Calculated properties

## CoLaP (I4₁md), on the lattice of LaRhP
PBEsol results
magnetic moment: 0.08 Bohr magnetons per atom

## CoFe₂Mn₂Ni (P4mm)
r2SCAN+rVV10 results
magnetic moment: 2.59 Bohr magnetons per atom

## CrHf₂N₃ (Immm), +0.75% biaxial strain in the (001) plane
OFR2 results
magnetic moment: 0.41 Bohr magnetons per atom

## Cr₂La₂O₃Te₂ (I4/mmm)
LAK results
remark: not the ground state
magnetic moment: 0.89 Bohr magnetons per atom